According to r²SCAN, the Ta-Nb compound Ta$_7$Nb$_2$ (P-3m1, no. 164) has a wavelength at the reflectance minimum of 560 nm and a R$_{min}$ at the reflectivity dip of 38 %.
At the r²SCAN level, the K-In-Sn compound K$_6$InSn$_2$ (R-3m, no. 166) shows a wavelength at the reflectance minimum of 580 nm and a R$_{min}$ at the reflectivity dip of 34 %.
At the r²SCAN level, the Mn-Ru-Ir-Sn compound MnRuIrSn (F-43m, no. 216) shows a wavelength at the reflectance minimum of 600 nm and a R$_{min}$ at the reflectivity dip of 43 %.
According to r²SCAN, the V-Ga-Al compound V$_6$Ga$_2$Al (P-1, no. 2) has a wavelength at the reflectance minimum of 470 nm and a R$_{min}$ at the reflectivity dip of 53 %.
According to r²SCAN, the Hf-Rh-Sn compound HfRh$_2$Sn$_2$ (Pmmn, no. 59) has a wavelength at the reflectance minimum of 520 nm and a R$_{min}$ at the reflectivity dip of 41 %.
At the r²SCAN level, Cu4AgZn5 (P4/mmm) shows a wavelength at the reflectance minimum of 500 nm and a R$_{min}$ at the reflectivity dip of 34 %.
According to r²SCAN, the Co-Al compound CoAl$_3$ (P4$_2$/mnm, no. 136) has a wavelength at the reflectance minimum of 600 nm and a R$_{min}$ at the reflectivity dip of 45 %.
According to r²SCAN, the Mg-Ni-Cu compound Mg$_3$Ni$_2$Cu (Cmmm, no. 65) has a wavelength at the reflectance minimum of 560 nm and a R$_{min}$ at the reflectivity dip of 56 %.
At the r²SCAN level, the Ca-Au-Zn compound Ca$_3$Au$_2$Zn (P4/mmm, no. 123) shows a wavelength at the reflectance minimum of 490 nm and a R$_{min}$ at the reflectivity dip of 35 %.
At the r²SCAN level, the Sc-Rh-Zn-Al compound Sc$_2$Rh$_4$ZnAl (P4/mmm, no. 123) shows a wavelength at the reflectance minimum of 520 nm and a R$_{min}$ at the reflectivity dip of 35 %.
According to r²SCAN, Sc2Mg2InGa (P-6m2) has a wavelength at the reflectance minimum of 500 nm and a R$_{min}$ at the reflectivity dip of 39 %.
At the r²SCAN level, barium gold germanide (BaAu$_7$Ge$_2$) (Cmmm, no. 65) shows a wavelength at the reflectance minimum of 520 nm and a R$_{min}$ at the reflectivity dip of 41 %.
At the r²SCAN level, the Ca-Pt-In compound CaPtIn$_3$ (I4mm, no. 107) shows a wavelength at the reflectance minimum of 440 nm and a R$_{min}$ at the reflectivity dip of 50 %.
At the r²SCAN level, calcium molybdenum nickel phosphide (CaMoNiP$_2$) (I-4m2, no. 119) shows a wavelength at the reflectance minimum of 700 nm and a R$_{min}$ at the reflectivity dip of 43 %.
At the r²SCAN level, the Ba-Sr-Ag compound BaSrAg (I4mm, no. 107) shows a wavelength at the reflectance minimum of 410 nm and a R$_{min}$ at the reflectivity dip of 31 %.
According to r²SCAN, the Y-Zr-Ru compound YZr$_5$Ru$_6$ (Cmmm, no. 65) has a wavelength at the reflectance minimum of 480 nm and a R$_{min}$ at the reflectivity dip of 46 %.
At the r²SCAN level, ScPtCuAl (F-43m) shows a wavelength at the reflectance minimum of 400 nm and a R$_{min}$ at the reflectivity dip of 32 %.
At the r²SCAN level, InTiSe2 (R-3m) shows a wavelength at the reflectance minimum of 440 nm and a R$_{min}$ at the reflectivity dip of 27 %.
At the r²SCAN level, CaY3Mg4 (P4/mmm) shows a wavelength at the reflectance minimum of 490 nm and a R$_{min}$ at the reflectivity dip of 49 %.
At the r²SCAN level, the Zr-Zn-In compound Zr$_2$Zn$_{16}$In (R3m, no. 160) shows a wavelength at the reflectance minimum of 530 nm and a R$_{min}$ at the reflectivity dip of 54 %.
At the r²SCAN level, the Sc-Mg-Zn compound Sc$_2$Mg$_3$Zn$_3$ (R3m, no. 160) shows a wavelength at the reflectance minimum of 500 nm and a R$_{min}$ at the reflectivity dip of 49 %.
According to r²SCAN, the Y-Pd-Ag compound YPdAg$_2$ (I4/mmm, no. 139) has a wavelength at the reflectance minimum of 440 nm and a R$_{min}$ at the reflectivity dip of 45 %.
At the r²SCAN level, Ti$_2$CN (R-3m, no. 166) shows a wavelength at the reflectance minimum of 630 nm and a R$_{min}$ at the reflectivity dip of 28 %.
According to r²SCAN, Ti2MoTc3 (P4/mmm) has a wavelength at the reflectance minimum of 490 nm and a R$_{min}$ at the reflectivity dip of 56 %.
According to r²SCAN, yttrium cobalt aluminum germanide (Y$_2$CoAl$_4$Ge$_2$) (I4/mmm, no. 139) has a wavelength at the reflectance minimum of 530 nm and a R$_{min}$ at the reflectivity dip of 43 %.
At the r²SCAN level, strontium ruthenium palladium germanide (SrRuPdGe$_2$) (I-4m2, no. 119) shows a wavelength at the reflectance minimum of 550 nm and a R$_{min}$ at the reflectivity dip of 43 %.
According to r²SCAN, the Y-Pd-Zn compound YPd$_2$Zn$_9$ (I4$_1$/amd, no. 141) has a wavelength at the reflectance minimum of 460 nm and a R$_{min}$ at the reflectivity dip of 53 %.
At the r²SCAN level, the Ca-Au-Zn-Ga compound CaAu$_2$Zn$_2$Ga$_2$ (R-3m, no. 166) shows a wavelength at the reflectance minimum of 410 nm and a R$_{min}$ at the reflectivity dip of 50 %.
According to r²SCAN, Ba2Pd3Au (R-3m) has a wavelength at the reflectance minimum of 560 nm and a R$_{min}$ at the reflectivity dip of 46 %.
According to r²SCAN, Y2NiZnSi2 (Pmm2) has a wavelength at the reflectance minimum of 470 nm and a R$_{min}$ at the reflectivity dip of 24 %.
At the r²SCAN level, the Ca-Mg-In compound Ca$_2$MgIn$_2$ (C2/m, no. 12) shows a wavelength at the reflectance minimum of 430 nm and a R$_{min}$ at the reflectivity dip of 47 %.
According to r²SCAN, yttrium nickel telluride (Y$_2$NiTe) (Cmcm, no. 63) has a wavelength at the reflectance minimum of 440 nm and a R$_{min}$ at the reflectivity dip of 32 %.